Calculated properties

[optB88-vdW//rev-vdW-DF2] Si3H8 on Si-terminated tetragonal WSi2(112) with 4.8 CH3 nm⁻² preadsorbed, 1.24 nm² surface supercell (remark: the same calculation in rev-vdW-DF2 missed its lab check on clean surfaces): E_ads (negative if bound) = -0.52 eV, change in adsorbate binding energy from the clean surface (positive = weakened, negative = strengthened) = 0.12 eV
[ωB97M-V//r2SCAN+rVV10] CF4 adsorbed on a free monolayer of WS2, coverage 0.72 per nm², intact (remark: not checked against measurements): adsorption energy E_ads (negative = exothermic) = -0.20 eV
[r2SCAN+rVV10] CO2 on the 2×1 reconstructed Si(100) surface terminated by one F per dimer atom, molecularly adsorbed at 0.85 per nm² (remark: not checked against measurements; at best metastable, as a reacted form is lower in r2SCAN+rVV10): adsorption energy E_ads (negative = exothermic) = -0.39 eV
[HSE06-D3//r2SCAN+rVV10] WF6 on the fluorinated (0001) surface of wurtzite ZnO, bridging F density 5.6 nm⁻², molecularly adsorbed at 0.92 per nm² (remark: not checked against measurements; the slab has an unscreened polarization field; at best metastable, as a reacted form is lower in r2SCAN+rVV10; a bond of the surface opens): adsorption energy E_ads (negative = exothermic) = -1.04 eV
[r2SCAN+rVV10] PH3 adsorbed on a β-Si3N4(10-10) surface terminated with 4.5 NH2 nm⁻² and 4.5 NH nm⁻², molecularly adsorbed at 0.76 per nm² (remark: not checked against measurements): adsorption energy E_ads (negative = exothermic) = -0.32 eV
[HSE06-D3//r2SCAN+rVV10] (dimethylamino)silane (DMAS) adsorbed on the bare GaP(110) surface, molecularly adsorbed at 0.80 per nm² (remark: the same calculation in r2SCAN+rVV10 missed its lab check): adsorption energy E_ads (negative = exothermic) = -1.15 eV
[RPBE//rev-vdW-DF2] SiCl4 adsorbed on Si-terminated tetragonal MoSi2(112) precovered with 8.1 CO per nm², 1.24 nm² cell (remark: the same calculation in rev-vdW-DF2 missed its lab check on clean surfaces; the surface itself rearranges; the layer rearranges into a lower form than its reference; an adsorbed state may be short-lived; the layer has a lower arrangement that the search missed; may include a further rebuilding of the surface): E_ads (negative if bound) = 0.31 eV, change in adsorbate binding energy from the clean surface (positive = weakened, negative = strengthened) = 0.08 eV
[r2SCAN+rVV10//rev-vdW-DF2] Al-terminated NiAl(100) slab with adsorbed cyclo[C(CHCH3)CHCHCHCH] (remark: the same calculation in rev-vdW-DF2 missed its lab check): E_ads (negative if bound) = -3.67 eV, ΔEf [CH4(g)/H2(g) reference] = 5.67 eV
[rev-vdW-DF2] Al(EtCp)(CH3)2 adsorbed on Al-terminated Ni2Al3(10-11) (remark: this method missed its lab check; an adsorbate's ring lies on the surface, and has nearly left its metal): E_ads (negative if bound) = -2.00 eV, formation energy relative to Al(s), CH4(g) and H2(g) = 6.20 eV
[r2SCAN+rVV10//rev-vdW-DF2] Al(N(CH3)2)3 adsorbed on Al/Cu-terminated η2-CuAl(001) (axes b < c < a) (remark: the same calculation in rev-vdW-DF2 missed its lab check): E_ads (negative if bound) = -3.28 eV, formation energy relative to Al(s), CH4(g), NH3(g) and H2(g) = 2.44 eV
[HSE06-D3//r2SCAN+rVV10] SiH(NMe2)3 adsorbed on fluorinated anatase TiO2(101), with 5.2 terminal F and 5.2 bridging F per nm², coverage 0.86 per nm², intact (remark: not checked against measurements; the program warned about an electronic state; the gap nearly closes, so it's sensitive to the cell and method; at best metastable, as a reacted form is lower in r2SCAN+rVV10): adsorption energy E_ads (negative = exothermic) = -0.78 eV
[r2SCAN+rVV10] Zr(NMe2)4 adsorbed on bare bixbyite In2O3(111), molecularly adsorbed at 0.56 per nm² (remark: not checked against measurements): adsorption energy E_ads (negative = exothermic) = -3.46 eV
[r2SCAN+rVV10] HBr/α-cristobalite SiO2(101) with 4.9 OCH3 nm⁻², molecularly adsorbed at 0.61 per nm² (remark: not checked against measurements; distant slab atoms move, so it may depend on the cell's size; at best metastable, as a reacted form is lower in r2SCAN+rVV10): adsorption energy E_ads (negative = exothermic) = -0.36 eV
[r2SCAN+rVV10//rev-vdW-DF2] O2/Ru(10-15) precovered with dmbd at a density of 1.2 nm⁻², 1.69 nm² cell, dmbd: 2,3-dimethylbutadiene (remark: the same calculation in rev-vdW-DF2 missed its lab check on clean surfaces; an adsorbed state may be short-lived; it may split as it lands): E_ads (negative if bound) = -2.86 eV
[rev-vdW-DF2] HCOOH adsorbed on Rh(211) precovered with 2.8 CH2CHCH2 per nm², 1.07 nm² cell (remark: this method missed its lab check on clean surfaces): E_ads (negative if bound) = -0.59 eV, change in adsorbate binding energy from the clean surface (positive = weakened, negative = strengthened) = 0.41 eV
[RPBE//rev-vdW-DF2] NiCp(NO) adsorbed on Si-terminated NiSi2(111) precovered with 7.8 Cl per nm², 1.15 nm² surface supercell (remark: the same calculation in rev-vdW-DF2 missed its lab check on clean surfaces; an adsorbed state may be short-lived): E_ads (negative if bound) = 0.13 eV
[rev-vdW-DF2] adsorbed Mo(CH2CHCH2)4 on Mo(110) with preadsorbed CH2CHCH2 at 2.9 per nm², 1.75 nm² surface supercell (remark: this method missed its lab check on clean surfaces; the layer rearranges into a higher form than its reference, and a lower one may exist; the search may have missed a lower arrangement of the layer): E_ads (negative if bound) = -0.98 eV
[ωB97M-V//r2SCAN+rVV10] SiH(NMe2)3 adsorbed on GaN(0001), with OH on three in four of the top Ga atoms and H2O on the rest, molecularly adsorbed at 0.95 per nm² (remark: not checked against measurements; the slab has an unscreened polarization field; the surface is metastable, as it has a lower form): adsorption energy E_ads (negative = exothermic) = -0.71 eV
[HSE06-D3//r2SCAN+rVV10] CH4 adsorbed on fluorinated α-Al2O3(0001), with 5.1 terminal F and 5.1 bridging F per nm², coverage 0.73 per nm², intact (remark: not checked against measurements): adsorption energy E_ads (negative = exothermic) = -0.13 eV
[rev-vdW-DF2] SiHCl3 on Si-terminated C54 TiSi2(111) with preadsorbed CH3 (8.8 nm⁻²), 1.36 nm² surface supercell (remark: this method missed its lab check on clean surfaces; the surface itself rearranges; may include a further rebuilding of the surface): E_ads (negative if bound) = -0.37 eV
[optB88-vdW//rev-vdW-DF2] SiCl2 adsorbed on the Ru/Si-terminated (110) facet of RuSi with CsCl-type structure at an Si precoverage of 14.4 per nm², 0.97 nm² surface supercell (remark: the same calculation in rev-vdW-DF2 missed its lab check on clean surfaces; the surface itself rearranges): E_ads (negative if bound) = -1.88 eV, change in adsorbate binding energy from the clean surface (positive = weakened, negative = strengthened) = 0.60 eV
[RPBE//rev-vdW-DF2] IrCl(CO)3 adsorbed on Al/Ir-terminated IrAl(110) precovered with 3.9 C2H5 per nm², 1.02 nm² cell (remark: the same calculation in rev-vdW-DF2 missed its lab check on clean surfaces): E_ads (negative if bound) = -0.24 eV
[optB88-vdW//rev-vdW-DF2] SiCl4 adsorbed on Si-terminated NbSi2(10-12) precovered with 16.3 F per nm², 1.53 nm² surface supercell (remark: the same calculation in rev-vdW-DF2 missed its lab check on clean surfaces; the surface itself rearranges; the layer rearranges into a lower form than its reference; the layer has a lower arrangement that the search missed; may include a further rebuilding of the surface): E_ads (negative if bound) = -0.46 eV, change in adsorbate binding energy from the clean surface (positive = weakened, negative = strengthened) = 0.05 eV
[r2SCAN+rVV10] InMe3 adsorbed on bare monoclinic WO3(001), coverage 0.92 per nm², intact (remark: not checked against measurements; partly dissociated, with a bond stretched by over 18%; at best metastable, as a reacted form is lower in r2SCAN+rVV10): adsorption energy E_ads (negative = exothermic) = -1.09 eV
[RPBE//rev-vdW-DF2] Si3H8 on Ni/Si-terminated NiSi(111) with 8.6 preadsorbed CO per nm², 1.16 nm² surface supercell (remark: the same calculation in rev-vdW-DF2 missed its lab check on clean surfaces; the surface itself rearranges): E_ads (negative if bound) = 0.35 eV
[RPBE//rev-vdW-DF2] Ir(EtCp)(chd) adsorbed on Ir(100), chd: 1,3-cyclohexadiene (remark: the same calculation in rev-vdW-DF2 missed its lab check; an adsorbed state has a lower form, perhaps behind a barrier): E_ads (negative if bound) = 0.07 eV, formation energy relative to Ir(s), CH4(g) and H2(g) = 15.94 eV
[RPBE] O2(ads) on clean Ag(111), molecularly adsorbed at 0.87 per nm² (remark: the same calculation in r2SCAN+rVV10 missed its lab check): adsorption energy E_ads (negative = exothermic) = -0.02 eV
[ωB97M-V//r2SCAN+rVV10] Si2H6 adsorbed on a free monolayer of WSe2, coverage 0.66 per nm², intact (remark: not checked against measurements): adsorption energy E_ads (negative = exothermic) = -0.39 eV
[optB88-vdW//rev-vdW-DF2] H2 adsorbed on Al-terminated Al3Ta(110) precovered with 8.6 Cl per nm², 1.4 nm² surface supercell (remark: the same calculation in rev-vdW-DF2 missed its lab check on clean surfaces; the surface itself rearranges; the layer has a lower arrangement that the search missed; may include a further rebuilding of the surface): E_ads (negative if bound) = -0.09 eV, change in adsorbate binding energy from the clean surface (positive = weakened, negative = strengthened) = -0.02 eV
[r2SCAN+rVV10] SiHMe3 adsorbed on bare bixbyite Y2O3(111), coverage 0.52 per nm², intact (remark: not checked against measurements; at best metastable, as a reacted form is lower in r2SCAN+rVV10): adsorption energy E_ads (negative = exothermic) = -0.91 eV
[r2SCAN+rVV10] HCOOH(ads) on clean Ni(111), molecularly adsorbed at 1.20 per nm² (remark: this method missed its lab check): adsorption energy E_ads (negative = exothermic) = -0.83 eV
[r2SCAN+rVV10] NMe3 adsorbed on bare monoclinic HfO2(-111), molecularly adsorbed at 0.76 per nm²: adsorption energy E_ads (negative = exothermic) = -1.54 eV